Simulation summary

- Sc3RhCo2(101) surface (No. 123), 8.9 Å thick layer: HSE (remark: doubtful) DOS near E_F (about ±0.2 eV) 0.292 states/eV per atom, near-E_F spin polarization 25.10 %
- BaCuSn2(001) surface (No. 63), 4.6 Å thick layer: MS-PBEl work function φ 3.17 eV
- CaYPt4In2 (No. 187): GGA-PBEsol calculated band gap 0.00 eV
- Y2Ni3Cu (No. 194): r²SCAN cell volume per atom 15.5 Å3/atom
- Hf3C2Sn (P63/mmc), neutral C vacancy, 36-atom cell, from the pure elements: GGA-PBEsol E_f 3.00 eV
- La4HfAs5(100) surface (No. 79), 18.8 Å thick layer: HISS (remark: doubtful) DOS near E_F (about ±0.2 eV) 0.234 states/eV per atom
- TaMo3S4Se4 (No. 6), 2D form, 1 monolayer: rev-vdW-DF2 (remark: doubtful) work function φ 5.48 eV
- Sc6Ga2N(111) surface (No. 225), 20.1 Å thick layer: r²SCAN+rVV10 surface formation energy 1.52 J/m2